When SnWS4 in P-4m2 is calculated with PBEsol, the D(E) averaged from about 0.4 eV below to about 0.4 eV above E_F is 0.347 states/eV per atom.